First-principles data

NiBi2F8, sheet / r2SCAN+rVV10 / largest local magnetic moment (spin contribution): 1.750 μ_B
ZrTiMoCu (F-43m), Cr substituting for Ti, 1 in 8 / r2SCAN+rVV10 / density of states N(E) averaged over approximately E$_F$ ± 0.4 eV: 0.734 states/eV per atom / spin polarization around the Fermi energy: 7.72 % / largest local magnetic moment (spin contribution): 3.006 μ_B
Ti$_2$PtSi$_2$(100) (P4/mbm), 9.3 Å thick film / WC / density of states N(E) averaged over approximately E$_F$ ± 0.2 eV: 0.840 states/eV per atom
Cs$_2$MgBrCl$_3$ (Immm) / DFT-PBEsol / E$_{form}$: -2.0 eV per atom
La$_2$Rh$_3$GaSi$_4$ (P$\bar{4}$m2), neutral vacant Rh site (4-fold site), periodic cell with 30 atoms / hybrid DFT (HSE06) / density of states N(E) averaged over approximately E$_F$ ± 0.4 eV: 0.357 states/eV per atom
Ta$_2$Te$_2$Se (C2/m), atomically thin sheet, 2-layer stack / rVV10 / energy of cleavage: 0.5 J/m²
Ti$_6$N$_2$O(10$\bar{1}$0) (P$\bar{3}$1m), 13.4 Å thick film / r2SCAN+D3(BJ)-ATM / density of states N(E) averaged over approximately E$_F$ ± 0.2 eV: 0.621 states/eV per atom
B8 AlAs, Hg-on-Al substitution, on 1 of 18 sublattice sites / DFT (LDA) (remark: doubtful: it includes the strain energy of another functional's geometry) / ΔE$_{sub}$: 1.7 eV
Ca$_2$Pd$_6$Sn (P$\bar{3}$), neutral Ca-on-Pd antisite defect, periodic cell with 27 atoms / hybrid DFT (HSE06) / density of states N(E) averaged over approximately E$_F$ ± 0.4 eV: 0.309 states/eV per atom
KLi$_2$Au$_3$P$_2$ (R$\bar{3}$m) / DFT-PBEsol / calculated E$_{gap}$: 0.0 eV
Sc$_5$RhAu$_4$ (P4/mmm) / MS0 (remark: doubtful: it includes the strain energy of another functional's geometry) / E$_{form}$: -1.0 eV per atom
Au$_7$Cu$_2$(10$\bar{1}$0) (P$\bar{6}$2m), 6.7 Å thick film / PET-OMAD-S (machine-learned potential) / surface formation energy: 1.3 J/m²